HSE06 hybrid DFT run on trigonal CdSb2 (P-3m1) finished: density of states within about 0.2 eV of the Fermi energy = 0.379 states/eV per atom, average electron speed at the Fermi level = 8.690 10⁵ m/s, Hill-averaged shear modulus G_H = 19.54 GPa, VRH Young's modulus = 50.49 GPa, elastic stiffness constant C11 = 71.52 GPa, elastic stiffness constant C12 = 20.60 GPa
GGA-PBEsol run on monoclinic RbScZnBr4Cl2 (C2) finished: ΔE_f = -1.66 eV atom⁻¹